Calculated properties

According to r2SCAN+SOC, TaPt₂Cu in I4/mmm has a mean density of states in a window of roughly ±0.2 eV centred on EF of 0.296 states/eV per atom and a mean magnitude of the group velocity on the Fermi surface of 3.106 10⁵ m/s.

At the DSH level, BeHgZnSe₃ in Imm2 shows a calculated lowest direct bandgap of 2.062 eV.

According to PBEsol, Cu₂SnGeP₄ in I4̄ has a lowest zone-center optical phonon frequency (negative if imaginary) of 90.20 cm^-1.

According to HSE06, ZrCoZn in Cmcm has a mean atomic volume of 15 Å³ per atom.

According to r2SCAN+D3(BJ), Nb₂ZnCl₆ in C2/m has a ΔHf of -1.4 eV atom⁻¹.

At the PBEsol level, Pt₄Pd₆LiNi in I4/mmm shows a magnetic moment of 0.1 μB/atom.

At the PBEsol level, LuWN₃ in P2₁/m shows a K0 of 86 GPa.

According to r²SCAN, Au₂Ag₃ in C2/m has a mean density of states in a window of roughly ±0.2 eV centred on EF of 0.242 states/eV per atom.

At the HISS level, TaAs in I41md (+0.5% uniaxial strain along [001]) shows a calculated band-gap energy of 0.0 eV.

According to PBEsol, Mg2Zn5Se7 in R3m has a K0 of 59 GPa.

At the PET-OMat-S (machine-learned potential) level, LaRu₂GeP in I4mm shows a C44 of 73.97 GPa, a Poisson's ratio (Hill) of 0.242, a vL (polycrystal) of 5.149 km s⁻¹, a speed of sound (shear waves, polycrystal) of 3.002 km s⁻¹ and a Debye characteristic temperature from elastic data of 377.8 K.

At the r²SCAN level, CaHOF in R3m (+1.6% biaxial strain in the (0001) plane, other dimensions held) (remark: without LO-TO splitting) shows a highest Γ-point phonon frequency of 3674 cm^-1.